Simulation summary

Sr2GeSe4 (Ama2) by LAK (remark: doubtful: it includes the strain energy of another functional's geometry) -> energy of formation -1.45 eV/atom